Computed values

[r2SCAN] Y3Ni3Cu (space group Cmcm): calculated bandgap energy = 0.00 eV
[r2SCAN] Mo2NiAs (space group C2/m): calculated bandgap energy = 0.00 eV
[r2SCAN] Ba₇SrRu₁₆O₄₈ (space group P-31m): atomic volume = 14.8 Å³ per atom
[r2SCAN+rVV10] KTlGeTe₅ (space group I4/mcm), (100) facet: E_vac − E_VBM = 4.74 eV
[r2SCANh] PdSe (space group P4₂/m): calculated minimum direct energy gap = 0.62 eV, theoretical density = 7.74 g/cc; vs experiment: density = 7.8 g/cm³
[r2SCAN+rVV10] PbMgF4 (space group Cmc21): E_form = -3.22 eV atom⁻¹
[HSE06] Sr2Ca(BO3)2 (space group C2/c): E_form = -2.97 eV atom⁻¹
[r2SCAN] Zr6PtGa (space group P4/mmm): net magnetization = 0.00 μB per atom
[r2SCAN+rVV10] Li₄Hf₃S₈ (space group R-3m): CB to CB+1 separation ΔE at the CBM k-point = 0.01 eV, minimum splitting between the top two valence bands near the VBM = 0.34 eV, m_h* along the lightest direction = 0.89 m_e, maximum eigenvalue of the hole effective-mass tensor = 1.60 m_e, energy separation between the VBM and the opposite-spin valence band edge = 0.00 eV, VB1–VB2 splitting at the VBM = 0.71 eV
[revTPSS] SrCa7Mg4O12 (space group P3m1): atomic volume = 12.6 Å³ per atom
[r2SCAN] Ba₂Rh₁₂Sb₇ (space group P-6): net magnetization = 0.00 μB per atom
[r2SCAN] KHg (space group P-1): incompressibility = 11 GPa
[G0W0 with the Bethe-Salpeter equation (from r2SCAN)] K₂SnP₂ (space group Ibam): lowest G₀W₀-BSE excitation energy at Q = 0 = 2.13 eV, calculated E_b of the optical-gap exciton = 0.56 eV
[r2SCAN] SrSn₂O₃ (space group Pnma): electronic dielectric permittivity ε_el (r2SCAN meta-GGA) = 6.01
[HSE06] BaZnOTe (space group P6₃mc): calculated minimum direct energy gap = 3.05 eV, calculated energy gap including spin-orbit interaction = 2.77 eV
[r2SCAN] MnPt₄Cu₃ (space group R-3m): atomic volume = 14.0 Å³ per atom
[r2SCAN] ZrGaGe (space group Cmcm), (131) facet, slab: large: adsorption energy E_ads of O at the r2SCAN level = -1.412 eV
[r2SCAN] α-B2O3 (space group P3121), (01-11) surface: E_vac − E_VBM = 8.48 eV
[r2SCAN+rVV10] Cu₂CdIn₂Se₅ (space group Cm): atomic volume = 25.0 Å³ per atom
[r2SCAN] Mn4Co3 (space group R-3), (21-31) surface: γ_surf = 2.21 J/m²
[r2SCAN] In₃₁RuO₃₂ (space group I4mm): atomic volume = 18.1 Å³ per atom
[HSE06] ordered InAs₀.₈₇₅P₀.₁₂₅ (space group F-43m): calculated bandgap energy = 0.53 eV
[r2SCAN+rVV10] CeThSi (space group I4/mmm): calculated bandgap energy = 0.00 eV
[r2SCAN+rVV10] ErTl₇ (space group Fm-3m) (remark: 4f moments left out): net magnetization = 0.00 μB per atom